Calculated properties

r2SCAN meta-GGA gives a neutral Si vacancy in La2CoSi in R3m (28-atom cell, from the pure elements) a ΔEf of 2.87 eV. DFT (PBEsol) gives the MnHf3N(110) surface in Cmcm (9.3 Å film) a net magnetization of 0.15 μB per atom. BEEF-vdW gives W4Ta2ZrHfC8 in P-1 an electronic DOS in a window of about ±0.4 eV centered on the Fermi energy of 0.255 states/eV per atom. optPBE-vdW gives the Pb2AlHf5(101) surface in I4/mcm (12.3 Å film) a vacuum work function of 3.91 eV. PET-OMat-S (machine-learned potential) gives AuBS2 in P21 a compression modulus of 52 GPa. HSE06 hybrid DFT predicts that ullmannite-type IrSbSe in P213 has a theoretical E_gap of 1.94 eV. HSE06 hybrid DFT gives GaMgSr in Pnma (remark: doubtful: it includes the strain energy of another functional's geometry) a ΔEf of -0.33 eV per atom. r²SCAN+rVV10 predicts that the Mn3V2Ta(101) surface in P4/mmm (8.3 Å film) has a vacuum work function of 4.13 eV. DFT (PBEsol) gives C_P in PtCs2P2 in C2/c (1 in 12) a lattice constant a of 6.677 Å, a lattice parameter b of 14.67 Å, a length of lattice vector c of 6.203 Å, an average distance from the dopant site to its 3 nearest neighbors of 1.958 Å and a ΔV_atom/V_atom of -1.316 %. SCAN+rVV10 predicts that O_P (next to 4 Al) in Al4InP5 in I-4 (1 in 15) has a total spin magnetic moment of the cell of 0.999 μB and a largest local spin magnetic moment μ_spin of 0.037 μB. r2SCAN meta-GGA predicts that the (10-10) surface of HfNiAl in P-62m (17.7 Å film) has a vacuum work function of 3.95 eV. DFT (PBEsol) gives Cu2SrBaSi2 in P-3m1 a compression modulus of 59 GPa.